DFT results

Task: estimate the HSEsol result for Cs7CuPt4Br8Cl16 in Cm.
Answer: calculated smallest direct band-gap energy E_g,dir 1.94 eV, ρ_calc 4.26 g/cm3 and formation energy ΔE_cp relative to the most competing phases 31 meV per atom